amorphous InZnO_x (In/Zn = 1/5), O atom (bonded to 1 In and 3 Zn at 1.98 to 2.15 Å), defect-free, quenched sample 3
functional: r²SCAN
remark: such values missed their lab check; a learned potential made the glass
¹⁷O C_Q: 2.46 MHz
asymmetry η_Q of the quadrupole coupling tensor: 0.26

amorphous InZnO_x (In/Zn = 5/1), In atom (bonded to 6 O; 3.77 Å from the defect) (the lower in shift of 2 such) at an O vacancy holding two H (charge 0; as two H on metals; the missing O was bonded to 2 In and 1 Zn; nearest metals Zn at 2.0 Å, In at 2.2 Å, In at 2.5 Å, Zn at 2.7 Å and In at 3.5 Å)
functional: r²SCAN
remark: not checked against measurements; a learned potential made the glass; includes a lasting rearrangement of the glass; with the core hole its sign may differ
initial-state contribution to the In 1s binding energy shift from the average over In atoms in the defect-free film: -0.24 eV
initial-state chemical shift of the In 1s XPS binding energy from the same atom's defect-free value: -0.06 eV